DFT results

Task: estimate the transition-state theory on r2SCAN+rVV10 result for tetrakis(ethylmethylamido)hafnium adsorbed on a full inhibitor layer of bis(dimethylamino)dimethylsilane (bound by SiMe2(NMe2)2 → SiC4H12N* + C2H6N*; 1.3 per nm²) on pristine W(110) (1.48 nm² cell, gas at 10 Pa) (remark: not checked against measurements; with estimated vibrations).
Answer: log10 of the equilibrium fractional coverage by the intact molecule at 250 °C, ignoring reactions -9.3

Q: What does HSE06 on r2SCAN geometries give for the (111) coherent twin boundary in Si (Fd-3m) (under 2% compressive biaxial strain in the plane, repeated every 35 Å) (remark: not checked against measurements; a shift away from the gap comes only from the repetition)?
A: The calculated BGN is -0.035 eV, the valence-band offset relative to the perfect crystal (positive when the edge is higher) is 0.029 eV and the conduction band offset relative to the perfect crystal (positive upward) is 0.063 eV.

Q: What does HSE06 on r2SCAN+rVV10 geometries give for polar o-Hf0.5Zr0.5O2 with 6.25% of the cations replaced by Ga and 1.56% of the O sites left vacant as compensation ((001) film at 0% biaxial strain, one quasi-random Hf15Zr15Ga2O63 cell, uniform polarization reversal through the tetragonal structure) (remark: not checked against measurements)?
A: The polarization reversal barrier is 41.0 meV per formula unit.

Task: estimate the transition-state theory on HSE06-D3(BJ)//r2SCAN+rVV10 result for the reaction Ru(PhEt)(Et-chd·H)* + H2 → Ru(Et-chd·H)(H2)* + PhEt (with further changes of bonds) on noncrystalline Al2O3 having OH at an areal density of 7.2 per nm², plus the surface species produced by O-H* + Ru(PhEt)(Et-chd) → O-Ru(PhEt)(Et-chd·H)* (1.11 nm² cell, gas at 10 Pa) (remark: not checked against measurements; a higher saddle may lie on the way; a lower path may exist; one patch of a glass that a learned potential made; the slab has a lower form).
Answer: Arrhenius Ea of the reaction from the adsorbed state at 250 °C 0.22 eV, log10[k(250 °C)/s⁻¹] for the adsorbed precursor state reacting 9.5 and log10 of the reaction probability per surface collision at 250 °C -2.9

Task: estimate the r2SCAN+rVV10 result for the reaction BH3(g) → BH2* + H* (dissociative adsorption) at neighbouring atoms of two dimers in one row (bare Ge and bare Ge) on bare Ge(001)-2×1 surface (2.56 nm² cell) (remark: this method missed its lab check on barriers).
Answer: energy barrier measured from the adsorbed state 0.71 eV, transition state energy with respect to the isolated reactants -0.77 eV and reverse reaction barrier 0.49 eV

Task: estimate the ωB97M(2)//PBE0-D3(BJ) result for the gas-phase reaction TiCl3(O2CH) → TiHCl3 + CO2 (remark: not checked against measurements).
Answer: ΔH‡ (298 K), one step 153.0 kJ/mol

Q: What does HISS give for a single Si vacancy in the near-interface region of SiO2 on (110)-oriented Si (1.0 Å into the Si from interface 1, at a site bonded to 1 O + 3 Si) (remark: one site in one model; includes a wider rearrangement of the stack; the same calculation in HSE06 missed its lab check)?
A: The E(+1/0) − EV, with EV of Si is 0.39 eV and the E(0/-1) − EV, with EV of Si is 1.30 eV.

Task: estimate the ωB97X-D3(BJ) result for the transition state of the gas-phase reaction HfI4 + cyclo[OSiH2OSiH2OSiH2] → Hf(OSiH2OSiH2OSiH2I)I3 (singlet path; second reactant: a molecular model of a siloxane ring of three Si; surface modeled: silica).
Answer: absolute frequency of the imaginary mode 80 1/cm and Hirshfeld charge of the first reactant fragment 0.13 e

Task: estimate the CCSD(T)//ωB97X-D3(BJ) result for the gas-phase dissociative ionization e⁻ + TiCl(NH3) → Ti(NH3)⁺ + Cl + 2 e⁻ (remark: not checked against measurements; a ground state's spin is unsure).
Answer: reaction threshold energy from thermochemistry at 0 K 10.14 eV

Task: estimate the ωB97M-V//ωB97X-D3(BJ) result for dissociative ionization of gaseous Nb(O)H3 into Nb(O)H2 + H⁺ + 2 e⁻ by electron impact (remark: not checked against measurements).
Answer: reaction threshold energy from thermochemistry at 0 K 16.35 eV

Q: What does PBE0-D3(BJ)/SMD//B3LYP-D4 with no outer waters and a literature proton hydration energy give for the aqueous half-reaction [Cu(C5H7NO4)(H2O)3] + e⁻ ⇌ [Cu(C5H7NO4)(H2O)]⁻ + 2 H2O (ligand, in any protonation state: L-glutamate) (remark: the same calculation in ωB97M-V/SMD missed its lab check; the method's mean absolute error on like measurements is 0.38 V)?
A: The E° vs SHE is -0.06 V.

Q: What does r2SCAN+rVV10 give for an isolated slab with 6 metal-atom layers built from bulk P21/c HfO2 in the (001) orientation (2×1 cell, bare, doped with 1 Si for Hf per 53 Å² cell, dopants in the second cation layer) (remark: not checked against measurements)?
A: The effective coordination number averaged over Si sites is 4.9, the average bond length d_avg at the Si site is 1.752 Å, the average q_Bader(Si) is 3.22 e and the average change in bond vectors far from the dopants is 0.05 Å.

Task: estimate the harmonic transition-state theory on optB88-vdW//rev-vdW-DF2 result for acac(ads) + HCOOH(ads) → Hacac(ads) + HCOO(ads) on Rh(211) (Hacac: acetylacetone (enol), acac: acetylacetonate) (remark: the same calculation in rev-vdW-DF2 missed its lab check on barriers; the saddle has no imaginary mode on a rigid slab; the barrier may be too low, as DFT didn't follow the whole path; the saddle is mainly another motion than the bond's breaking).
Answer: lg(kf/s⁻¹) at 200 °C, site-normalised, unit coverages 10.0, lg(kf/s⁻¹) at 300 °C, site-normalised, unit coverages 10.2, lg(kf/s⁻¹) at 400 °C, site-normalised, unit coverages 10.4 and base-10 logarithm of the per-site reverse rate constant in s⁻¹ at 300 °C and unit coverages 6.5

Q: What does vdW-DF2 give for ZnMe2 adsorbed on bare RuAl(110) (coverage 1.00 per nm², reacted: split into ZnCH3 (on Ru) and CH3 (on Al and Ru), 1 Zn-C bond opened) (remark: the same calculation in r2SCAN+rVV10 missed its lab check; other products may be lower)?
A: The reaction energy for chemisorption from the gas, with reaction at the surface (negative = exothermic) is -1.07 eV.

Task: estimate the r2SCAN result for titanium at the coincidence-lattice interface of iridium (111) with the (0001) face of β-phase Si3N4 (substituting on the most open Ir site, one solute atom per 1.60 nm², matched at 25:3 surface cells, rotated by 30°, Si3N4 strained by 3.2% and 3.2%) (remark: not checked against measurements; an idealized interface, with no sites tried inside the Si3N4).
Answer: energy change on moving the solute from a substitutional site in bulk Ir to the segregation site -0.15 eV

Task: estimate the r2SCAN result for an O atom (bonded to 1 In and 2 Ga at 1.84 to 2.43 Å) in a-In-Ga-O (cation ratio In:Ga = 1:1) (defect-free, quenched sample 4) (remark: such values missed their lab check; a learned potential made the glass).
Answer: ¹⁷O quadrupole coupling C_Q (eQV_zz/h) 5.17 MHz and quadrupolar asymmetry 0.33